Simulation summary

rock-salt magnesium oxide, under uniaxial strain of +2% in the [001] direction | CAM-B3LYP | theoretical bandgap energy: 9.8 eV [experimental value: unstrained MgO (magnesia, Fm-3m): band gap = 7.8 eV]
Co₄As₂P₂SeS₃ in #1 | HSE06 | theoretical bandgap energy: 1.8 eV